Computed values

CaPtO3(010)/lanthanum oxyorthosilicate (10-1) heterostructure / r2SCAN+rVV10 with HSE06 band edges / Ev(CaPtO3) - Ev(La2SiO5): 1.49 eV / Ec(CaPtO3) - Ec(La2SiO5): -1.64 eV